With PBEsol on r2SCAN+rVV10 geometries, we obtain for a shorted capacitor of polar (Pca21) Hf0.5Zr0.5O2 (001) between W(110) electrodes (8 cation planes thick, ordered alloy, bcc W strained to fit the film, abrupt single-domain model, polarization counted from cubic fluorite, with 1/6 O removed for each outermost cation at its top interface, polarized away from the top interface) (remark: not checked against measurements) a change in conduction band offset at the top electrode relative to the stoichiometric interface of -0.05 eV. With TASK on r2SCAN+rVV10 geometries, we obtain for (111)-oriented polar orthorhombic Hf0.5Zr0.5O2 (space group Pca2_1) between short-circuited (0001)-oriented ruthenium electrodes (6 cation planes thick, ordered alloy, hcp Ru strained to fit the film, abrupt single-domain model, polarization counted from cubic fluorite, with La in place of all the outermost cations and 1/2 O removed for each outermost cation at its top interface, polarized away from the top interface) (remark: not checked against measurements) a change in conduction band offset at the top electrode relative to the stoichiometric interface of 0.65 eV. With r2SCAN+rVV10, we obtain for (001)-oriented polar orthorhombic Hf0.5Zr0.5O2 (space group Pca2_1) between short-circuited (110)-oriented molybdenum electrodes (8 cation planes thick, ordered alloy, bcc Mo strained to fit the film, abrupt single-domain model, polarization counted from cubic fluorite, with 1/2 O added and 1/2 H added for each outermost cation at its top interface, polarized toward the top interface) (remark: not checked against measurements) a change in conduction band offset at the top electrode relative to the stoichiometric interface of 0.07 eV.